Crystal  Symmetry  Theory  Result
LiMgInMo3O12  P-1  hybrid DFT (HSE06)  calculated minimum direct energy gap 4.78 eV; calculated electronic band gap Eg with SOC included 4.78 eV
CuAu12Al6  R-3  DFT (r2SCAN)  DOS at the Fermi level (SOC included) 0.35 per eV per atom